Within optB86b-vdW on r2SCAN geometries, Au diffusing by the vacancy mechanism in Ni<sub>2</sub>Al<sub>3</sub> (P-3m1) (occupying the Ni lattice site, associated with a missing Ni atom) (remark: not checked against measurements) is found to have an impurity–vacancy binding energy (positive if attractive) of 0.14 eV.
A C atom (in CH3; bonded to 3 H, and to Pt of the surface) of the adsorbed product of the step AlMe2(OiPr) → AlMe(OiPr)* + Me* on bare Pt(111) slab (coverage 0.94 × 10¹⁴ cm⁻²) was studied in r2SCAN+rVV10 (remark: the program warned about the relaxation's electronic state; the product may have lower forms), where its d(C–H) equals 1.09 Å, its bond length between adsorbate C and surface Pt equals 2.06 Å and its Δz above the uppermost heavy atom of the adsorbate-free surface equals 2.3 Å.
Within HSE06-D3(BJ)//r2SCAN+rVV10, the etch step (*N)2(*NH)SiF + HF(g) + NH3(g) → (*N)(*NH)SiF2 + *NH + NH3(g) (HF breaking the Si-N back bond (to *N), with NH3 as the proton's relay) on β-Si3N4(0001) with 6.0 OH and 6.0 NH per nm² (1.50 nm² cell) (remark: not checked against measurements; a proton is already shared or passed in the adsorbed state; the surface is metastable, as it has a lower form) is found to have a coadsorption energy E<sub>coads</sub> of both reactant molecules (negative = bound) of -1.36 eV.
interstitial O near the SiO<sub>2</sub>/(001) Si interface stretched biaxially by 1.5% (0.5 Å into the Si from interface 1, bonded to 2 Si at charge 0, Fermi level at the VBM of Si, against O2 molecules) was studied in HSE06 hybrid DFT (remark: one site in one model; includes a wider rearrangement of the stack; the defect moves or rebonds away from this site; not checked against measurements), where its formation energy, charge state 0 equals -4.40 eV.
the CH<sub>3</sub>CH<sub>2</sub>OH* → CH<sub>3</sub>CH<sub>2</sub>O* + H* step on iridium(111) carrying 2.5 preadsorbed N,N'-dimethylacetamidinate (Me-amd) ligands per nm² (1.61 nm² cell, Me-amd: N,N'-dimethylacetamidinate) was studied in rev-vdW-DF2 (remark: this method missed its lab check on clean surfaces' barriers; any barrier to entering the layer is left out), where its E<sub>TS</sub> relative to the gas-phase reactant equals -0.13 eV.
An O atom (bonded to 2 Ga at 1.88 to 1.94 Å and 1 Zn at 1.93 Å; 2.9 Å from the defect's centre; 3.5 Å into the amorphous InGaZnO4 from the interface) at an O vacancy with added 2 Cl (charge 0; 1.9 Å into the amorphous InGaZnO4 from the interface) in a stack of atomistic model 2 of the all-amorphous SiO<sub>2</sub>-on-InGaZnO<sub>4</sub> stack was studied in PBEsol ΔSCF on HSE06 geometries (remark: atoms' shifts narrowly missed their lab check; one small model of the interface; includes a wider rearrangement of the stack), where its E<sub>B</sub> − ⟨E<sub>B</sub>⟩ for O 1s (average taken inside the amorphous InGaZnO<sub>4</sub> without the defect) equals 0.29 eV, its oxygen 1s chemical shift excluding final-state screening, referred to the average photoemission line inside the amorphous InGaZnO<sub>4</sub> film without the defect equals 0.21 eV and its screening contribution to the O 1s binding-energy shift with respect to the average inside the a-InGaZnO<sub>4</sub> without the defect equals 0.08 eV.
Within rev-vdW-DF2, Al(CH<sub>2</sub>CHCH<sub>2</sub>)Cl<sub>2</sub> on Al-terminated NiAl(100) is found to have a minimum Al-Al bond length between adsorbate and surface of 2.59 Å, a minimum adsorbate–surface C–Al distance of 2.03 Å, a minimum adsorbate–surface Cl–Al distance of 2.36 Å, an intramolecular Al–C bond length of the adsorbed species of 2.27 Å, a maximum C–C bond distance in the adsorbate of 1.56 Å and an intramolecular Al–H bond length of the adsorbed species of 2.01 Å.
Within r2SCAN+rVV10//rev-vdW-DF2, the reaction RuCp2(g) + [AlH(CH3)2]3(g) → RuAl(s) + 2 Al(CH3)3(g) + 2 CpH(g) + 1/2 H2(g) (remark: this method missed its lab check, putting depositions too far uphill) is found to have a reaction energy (electronic) of 0.18 eV.
Within r2SCAN + T-matrix and Boltzmann transport, Ni<sub>i</sub> in baddeleyite (ZrO<sub>2</sub>) (charge +2, defect conc. 1E20 cm-3, w/o free-carrier scattering) (remark: this method missed its lab check on dopants that give free carriers; the defect's scattering is probably a little low; the host's anharmonic force constants fit less well than usual) is found to have a mean phonon-defect scattering rate τ⁻¹ at a frequency of 1.5 THz of 3.3 ns⁻¹, a mean phonon-defect scattering rate τ⁻¹ at a frequency of 2 THz of 7.3 ns⁻¹, a mean phonon-defect scattering rate τ⁻¹ at a frequency of 3 THz of 36 ns⁻¹, a mean phonon-defect scattering rate τ⁻¹ at a frequency of 4 THz of 100 ns⁻¹, a mean phonon-defect scattering rate τ⁻¹ at a frequency of 6 THz of 140 ns⁻¹ and a mean phonon-defect scattering rate τ⁻¹ at a frequency of 8 THz of 140 ns⁻¹.
Y<sub>Al</sub>-N<sub>O</sub> in alpha-Al<sub>2</sub>O<sub>3</sub> (R-3c) (charge +1, atom: Al with 5 O at 1.79 to 2.05 Å and 1 N at 1.89 Å, 1.9 Å from the defect) was studied in HSE06 ΔSCF on r2SCAN geometries (remark: such values missed their lab check, which had only other elements), where its Al 2p core-level shift relative to the perfect crystal equals 0.41 eV.
the reaction Al(N(CH3)2)2(Cp)* → Al(N(CH3)2)2* + (Cp)* on Al/Cu-terminated η2-CuAl(001) (axes b < c < a) was studied in harmonic transition-state theory on r2SCAN+rVV10//rev-vdW-DF2 (remark: the same calculation in rev-vdW-DF2 missed its lab check on barriers; an adsorbate's ring lies on the surface, and has nearly left its metal; the barrier may be too low, as DFT didn't follow the whole path), where its log10 k<sub>fwd</sub> (s⁻¹) at 200 °C equals 6.0, its log10 k<sub>fwd</sub> (s⁻¹) at 300 °C equals 7.6 and its log10 k<sub>fwd</sub> (s⁻¹) at 400 °C equals 8.6.
Within r2SCAN on r2SCAN+rVV10 geometries, a C atom (in C3H8HfN; bonded to 2 H, N and C) of the adsorbed product of the step O-H* + (O)2Hf(NEtMe)2* → (O)3Hf(NEtMe)* + HNEtMe (earlier: Hf(NEtMe)4 binds at O-H and loses NEtMe as HNEtMe, then the grafted group loses NEtMe as HNEtMe to another O-H) on hydroxylated (001) face of monoclinic-phase HfO<sub>2</sub> bearing 7.6 bridging OH groups per square nanometer (coverage 0.95 × 10¹⁴ cm⁻²) (remark: the product may have lower forms) is found to have a C Bader charge (ground state) of 0.44 e, an atoms-in-molecules (AIM) charge on C with the core vacancy present and its charge counted of -0.69 e and an adsorbate Bader electron gain in the core-hole state (overstates charge transfer) of 0.16.
Within HSE06 ΔSCF on r2SCAN+rVV10 geometries, a C atom (in C4F6; bonded to 2 F and C, and to N of the surface; one of 2 alike) of reacted hexafluorobutadiene (turned into C4H4F6N2 (with H4N2 from the slab, on Si)) on dimerized Si(100) (2×1) fully covered by NH<sub>2</sub>/H pairs, one per dimer, with the NH<sub>2</sub> groups in line along one side of the row (coverage 0.85 × 10¹⁴ cm⁻²) (remark: its lab check passed, but had no case like this; other products may be lower) is found to have an E<sub>B</sub>(C 1s) (adsorbate-free surface E<sub>vac</sub> = 0, calibrated to one experimental line) of 294.75 eV.
S<sub>N</sub>-C<sub>N</sub> in AlN (charge +1, spin 1/2, about Cs symmetry, nucleus: C with 4 Al at 1.94 to 2.03 Å, part of the defect and with the most spin) was studied in HSE06 hybrid DFT, where its ¹³C hyperfine A-tensor eigenvalue closest to zero equals -26.8 MHz, its intermediate-magnitude principal value of the ¹³C hyperfine tensor equals -28.0 MHz, its largest-magnitude principal value of the ¹³C hyperfine tensor equals 144 MHz and its core-polarization contribution to the ¹³C isotropic hyperfine coupling constant equals -64.4 MHz.
a bilayer of GaSe-type GaInS2 (S-Ga-In-S from the bottom) on GaSe-type GaInS2 (S-In-Ga-S from the bottom) in AbbA CbbC stacking (stacking listed bottom to top, anions in uppercase) was studied in DFT-LDA (remark: not checked against measurements), where its valence-band maximum (VBM) vs. vacuum above the slab equals -6.378 eV and its conduction band edge E<sub>c</sub> relative to the vacuum level on the upper side equals -4.828 eV.
Within DFT (PBEsol), Ta diffusion along the Σ13 (31-40)[0001] symmetric tilt grain boundary in hcp Ru (remark: the same calculation in r2SCAN missed its lab check; may depend on the cell's width) is found to have a Ta interstitial/interstitialcy migration energy, [0001] direction of 1.70 eV and a Ta interstitial/interstitialcy migration energy, [5-720] direction of 2.06 eV.
An O atom (bonded to 3 Ga; 2.87 Å from the defect) at an O vacancy holding one H (charge +1; as H on metal; the missing O was bonded to 2 Ga and 2 Zn; nearest metals Zn at 1.9 Å, Ga at 1.9 Å, Zn at 2.4 Å, Ga at 2.4 Å and Zn at 3.4 Å) in amorphous Ga-Zn oxide (Ga:Zn = 2:1) was studied in r2SCAN meta-GGA (remark: not checked against measurements; a learned potential made the glass; without the cell's charged background, about 0.2 eV higher per unit of positive charge; with the core hole its sign may differ), where its O 1s binding energy shift without final-state effects, relative to the O average in the defect-free film equals 0.62 eV and its initial-state chemical shift of the O 1s XPS binding energy from the same atom's defect-free value equals 0.16 eV.
Within HSE06 hybrid DFT, Ni<sub>i</sub> in Al<sub>7</sub>BN<sub>8</sub> (Cm) (ordered alloy, chemical potentials referenced to the elemental phases) (remark: a lower state may be missing; a hybrid suits this metal reservoir poorly; not checked against measurements) is found to have an E<sub>form</sub> (E<sub>F</sub> at midgap) of 1.93 eV, a most stable charge state with the Fermi level at midgap of 0.00 e, a defect formation energy at the valence band maximum (q = +2) of -0.80 eV, a defect formation energy at the valence band maximum (q = +1) of -0.39 eV, a defect formation energy at the valence band maximum (q = 0) of 1.93 eV and a defect formation energy at the valence band maximum (q = -2) of 11.47 eV.
Within optB86b-vdW, a bilayer of SnSSe (Se-Sn-S from the bottom) on ZrSe2 in AbC CaB stacking (sites lettered from the bottom, anions in capitals, strained to a common lattice) (remark: not checked against measurements; sensitive to the choice of valence shells) is found to have a total energy referenced to the AbC AbC stacking order of 87.68 meV per unit cell and a spacing of the atomic planes bounding the van der Waals gap of 3.636 Å.
An O atom (bonded to 4 In; 3.39 Å from the defect) at interstitial H (charge +1; as a hydroxyl; nearest metals In at 2.5 Å, In at 2.6 Å, In at 2.6 Å, In at 2.7 Å and In at 3.2 Å) in amorphous oxide with a metal composition of In:Ga:Zn = 10:1:1 was studied in r2SCAN meta-GGA (remark: such values missed their lab check; a learned potential made the glass), where its electric quadrupole coupling constant C_Q of the O-17 nucleus equals -2.37 MHz and its electric-field-gradient (EFG) asymmetry η equals 0.64.
An H atom (neighbours Ga at 1.63 Å (which has 5 O), Ga at 1.65 Å (5 O); nearest O at 2.34 and 2.41 Å) at interstitial H (charge -1; as H on metal; nearest metals Ga at 1.6 Å, Ga at 1.6 Å, Ga at 2.5 Å, Ga at 3.1 Å and Ga at 3.3 Å) in amorphous In-Ga-Zn oxide (In:Ga:Zn = 1:4:1) was studied in LAK on r2SCAN geometries (remark: such values missed their lab check, which had only other elements; a learned potential made the glass; usually not the lowest form at this charge; includes a lasting rearrangement of the glass), where its C_Q(²H) equals 0.119 MHz and its electric-field-gradient (EFG) asymmetry η equals 0.10.
Within PBE0-D3(BJ)/SMD//B3LYP-D4, the aqueous oxidation of the Ge-Si bond of Ge(SiH3)2(OH)-SiH3 (a cluster model of SiGe) by H2O2 (3 further explicit waters, etchant at 1 mol/L, multistep oxidation) (remark: this method missed its lab check; the change with temperature is unreliable; ωB97M-V's barriers for Ge and SiGe are far above those from measured etch rates) is found to have a decadic logarithm of the Eyring–Polanyi rate per bond in s⁻¹ at 80 °C with etchant at 1 mol dm⁻³ of -0.7.
An Al atom (bonded to 4 O at 1.72 to 2.08 Å; 1.8 Å from the defect's centre; 1.6 Å into the amorphous Al2O3 from the interface) at an O vacancy (charge 0; 2.0 Å into the amorphous Al2O3 from the interface) in a stack of non-crystalline ZrO<sub>2</sub> layer over a non-crystalline Al<sub>2</sub>O<sub>3</sub> underlayer was studied in HSE06 hybrid DFT (remark: one small model of the interface), where its IAO-derived net atomic charge q(Al) in the ground state equals 0.96 e.
Within ωB97X-D3(BJ), the gas-phase abstraction MoH2(EtCp)2 + OH → MoH2(cyclo[C(CHCH3)CHCHCHCH])(EtCp) + H2O is found to have a ΔS<sub>rxn</sub> at 298 K and 1 bar of 15.9 J/(mol K) and a ΔZPE_rxn of -4.3 kJ/mol.